Calculated properties

Q: What does r2SCAN+U+rVV10 give for manganic sulfate (space group P-1)?
A: The shear modulus is 30 GPa and the Young's modulus is 76 GPa.

Q: What does r2SCAN+U give for Li3MnAl2NbO7 (space group P3m1)?
A: The shear modulus is 91 GPa and the Young's modulus is 228 GPa.

Task: estimate the r2SCAN+rVV10 result for GaAlTeSe2 (space group Cc).
Answer: shear modulus 23 GPa and Young's modulus 58 GPa

Q: What does r2SCAN give for YZr3C2O2 (space group R-3m)?
A: The shear modulus is 123 GPa and the Young's modulus is 304 GPa.

Q: What does r2SCAN give for titania (space group C2/c)?
A: The shear modulus is 26 GPa and the Young's modulus is 67 GPa.
When TiO2 (rutile, P42/mnm) is measured, the shear modulus is 113.1 GPa and the Young's modulus is 282 GPa (polycrystal, 298 K).

Task: estimate the r2SCAN+rVV10 result for In3Te4Br (space group Cc).
Answer: shear modulus 11 GPa and Young's modulus 27 GPa

Q: What does r2SCAN give for SrFeO2 (space group Cmcm)?
A: The shear modulus is 42 GPa and the Young's modulus is 111 GPa.

Q: What does r2SCAN+U give for BeMn2F6 (space group Pnma)?
A: The shear modulus is 31 GPa and the Young's modulus is 83 GPa.